Computed values

1. KAu2As4 (potassium gold arsenide) (space group I4/mmm, #139): DFT-r2SCAN D_calc 6.70 g/cc, cohesive energy 2.87 eV per atom, N(EF) 0.25 per eV per atom
2. Al2Hf5S12 (aluminum hafnium sulfide) (space group P-3m1, #164): r2SCAN+rVV10 D_calc 5.23 g/cc, formation energy with respect to competing phases 24 meV/atom, cohesive energy 5.73 eV per atom
3. potassium hexafluorotantalate (KTaF6) (space group Fm-3m, #225): DFT-r2SCAN D_calc 2.94 g/cc, cohesive energy 5.26 eV per atom
4. L12 LaPb3 (space group Pm-3m, #221): DFT-r2SCAN D_calc 10.43 g/cc, formation energy with respect to competing phases -18 meV/atom, cohesive energy 3.65 eV per atom, N(EF) 0.74 per eV per atom
5. LiNbO3-type FeScO3: DFT-r2SCAN D_calc 4.57 g/cc, formation energy with respect to competing phases 37 meV/atom, cohesive energy 6.18 eV per atom
6. CsAuTeO5 (space group C2/m, #12): DFT-r2SCAN D_calc 4.67 g/cc, formation energy with respect to competing phases -76 meV/atom, cohesive energy 3.62 eV per atom
7. TbNiGe2 (terbium nickel germanide) (space group Cmcm, #63): DFT-PBE D_calc 8.34 g/cc, formation energy with respect to competing phases -14 meV/atom, N(EF) 0.41 per eV per atom
8. PdPt3Se4 (space group Cmmm): r2SCAN+rVV10 D_calc 9.77 g/cc, cohesive energy 4.53 eV per atom, N(EF) 0.049 per eV per atom
9. potassium chromite (KCrO2) (space group P6_3/mmc, #194): r2SCAN+U D_calc 4.27 g/cc, formation energy with respect to competing phases -68 meV/atom
10. Ta5Si3B (space group P63/mcm): DFT-r2SCAN D_calc 12.69 g/cc, formation energy with respect to competing phases 10 meV/atom, cohesive energy 7.34 eV per atom, N(EF) 0.39 per eV per atom
11. Ca2BN2Cl (space group R-3m, #166): DFT-PBEsol D_calc 2.49 g/cc [measured: Ca2BN2Cl (orthorhombic): density 2.523 g/cm³ (from X-ray cell)]
12. Rb2MgHgF6 (space group R-3m): DFT-r2SCAN D_calc 5.05 g/cc, formation energy with respect to competing phases 41 meV/atom, cohesive energy 3.72 eV per atom